Simulation summary

HSE06 run on a Si dangling bond (backed by three Si) near the interface of Al2O3 on Si(001), 0.9 Å into the Si from interface 1, the upper (001) face of Si against Al2O3, total charge 0, reaction: Si-H → bare Si + H in a nearby bond (remark: one path at one site in one model; this method missed its lab check) finished: activation energy of the forward reaction = 1.98 eV